First-principles data

Al4PuCe (F-43m, cubic) by r2SCAN → CIELAB lightness L* 79, redness (a*) 1, b* -1, C* value in CIELAB color space 2
CdPbOF2 (Cmcm, orthorhombic) by r2SCAN+rVV10 → principal component of the electric field gradient at the lead site 31.5 ×10²¹ V/m², EFG asymmetry parameter η at the Pb site 0.40, principal component of the electric field gradient at the cadmium site -18.1 ×10²¹ V/m², EFG asymmetry parameter η at the Cd site 0.44, principal component of the electric field gradient at the oxygen site 1.72 ×10²¹ V/m², EFG asymmetry parameter η at the O site 0.60